Computed values

Calculations on solid Y(C12H19N2)(C5H5)2 (C12H19N2 has SMILES CC(C)N=C([N-]C(C)C)C1=CC=CC1) (molecular crystal, space group P21/c, 4 formula units per primitive cell) with r2SCAN-D4//rev-vdW-DF2 (remark: the same calculation in rev-vdW-DF2 missed its lab check on differences between like compounds) yield a sublimation energy at 0 K without ZPE of 122.5 kJ/mol, an enthalpy of sublimation at 298 K, estimated as the static sublimation energy minus 2RT of 117.5 kJ/mol and a D4 vdW part of the vibrationless sublimation energy of 80.1 kJ/mol.
With r2SCAN+rVV10//rev-vdW-DF2, we obtain for HgI2(s) (molecular crystal, space group Cmc21, 2 formula units per primitive cell) (remark: the same calculation in rev-vdW-DF2 missed its lab check on differences between like compounds) a sublimation energy at 0 K without ZPE of 89.9 kJ/mol and a ΔH_sub(298 K) of 86.3 kJ/mol.
With rev-vdW-DF2, we obtain for the solid compound Al(C7H13N)Cl2H (C7H13N denotes the species with SMILES C1CN2CCC1CC2) (molecular crystal, space group P21/c, hypothetical packing copied from the Ga analogue) (remark: this method missed its lab check on differences between like compounds; this functional's sublimation energies depend on the pseudopotentials) a sublimation energy at 0 K without ZPE of 111.2 kJ/mol, a ΔH_sub(298 K) of 106.7 kJ/mol, an E(unrelaxed isolated molecule) − E(crystal per molecule) of 114.7 kJ/mol and an energy change upon gas-phase geometry optimization of a molecule extracted from the crystal of -3.5 kJ/mol.
Calculations on solid Zr(C16H34N2O2)2 (C16H34N2O2 has SMILES CN(CCN(C)CC([O-])C(C)(C)C)CC([O-])C(C)(C)C) (molecular crystal, space group P-1, 2 formula units per primitive cell, an ordered model of a disordered crystal) with PBE0-D4//rev-vdW-DF2 (remark: the same calculation in rev-vdW-DF2 missed its lab check on differences between like compounds) yield a sublimation energy at 0 K without ZPE of 128.0 kJ/mol, an enthalpy of sublimation at 298 K, estimated as the static sublimation energy minus 2RT of 123.1 kJ/mol and a D4 vdW part of the vibrationless sublimation energy of 154.9 kJ/mol.
With rev-vdW-DF2, we obtain for solid Ti(C11H21Si2)(C5H4SiMe3)Cl2 (C11H21Si2 has SMILES C[Si](C)(C)c1cc[c-]([Si](C)(C)C)c1, C5H4SiMe3 has SMILES C[Si](C)(C)c1cc[cH-]c1) (molecular crystal, space group P21/c, 4 formula units per primitive cell) (remark: this method missed its lab check on differences between like compounds; this functional's sublimation energies depend on the pseudopotentials) a sublimation energy at 0 K without ZPE of 155.6 kJ/mol, an enthalpy of sublimation at 298 K, estimated as the static sublimation energy minus 2RT of 150.6 kJ/mol, an E(unrelaxed isolated molecule) − E(crystal per molecule) of 166.6 kJ/mol and an energy change upon gas-phase geometry optimization of a molecule extracted from the crystal of -11.0 kJ/mol.
With r2SCAN-D4//rev-vdW-DF2, we obtain for solid Ti(C4H9O)(C6H6NO)2(OiPr) (C4H9O has SMILES CC(C)C[O-], C6H6NO has SMILES [O-]Cc1ccccn1) (molecular crystal, space group P21/c, 4 formula units per primitive cell) (remark: the same calculation in rev-vdW-DF2 missed its lab check on differences between like compounds) a sublimation energy at 0 K without ZPE of 161.9 kJ/mol, an enthalpy of sublimation at 298 K, estimated as the static sublimation energy minus 2RT of 157.0 kJ/mol and a D4 vdW part of the vibrationless sublimation energy of 87.8 kJ/mol.
With PBE0-D4//rev-vdW-DF2, we obtain for the sublimation W2Br8S2(s) → W2Br8S2(g) (molecular crystal, space group P21/c, 2 formula units per primitive cell) (remark: the same calculation in rev-vdW-DF2 missed its lab check on differences between like compounds) a sublimation energy at 0 K without ZPE of 186.1 kJ/mol, a ΔH_sub(298 K) of 181.1 kJ/mol and a D4 vdW part of the vibrationless sublimation energy of 202.9 kJ/mol.
Calculations on the sublimation Ga2(NEt2)2H4(s) → Ga2(NEt2)2H4(g) (molecular crystal, space group P21/c, 2 formula units per primitive cell, hypothetical packing copied from the Al analogue) with rev-vdW-DF2 (remark: this method missed its lab check on differences between like compounds; this functional's sublimation energies depend on the pseudopotentials) yield a sublimation energy at 0 K without ZPE of 91.2 kJ/mol, an enthalpy of sublimation at 298 K, estimated as the static sublimation energy minus 2RT of 86.2 kJ/mol, an E(unrelaxed isolated molecule) − E(crystal per molecule) of 92.2 kJ/mol and an energy change upon gas-phase geometry optimization of a molecule extracted from the crystal of -1.0 kJ/mol.